HfZrN2S (Cm, #8) by MACE-MPA-0+D3(BJ) (machine-learned potential) → volume per atom 13.9 Å³ per atom